Calculations on monoclinic MgCd₂ZnSe₄ (Pm) (at 0.5 GPa) with evGW@r2SCAN yield a theoretical VBM–CBM gap of 2.58 eV.

With DFT (r2SCAN), we obtain for hexagonal molybdenum monoarsenide (P6̄m2) a volume of 16.1 Å³/atom.